{"formula": "Ti₂TaNbRu₄", "sg": "P4/mmm", "case": "uniaxially strained by +2% along [110]", "xc": "DFT-r2SCAN", "mean ε_trans [%]": -0.736}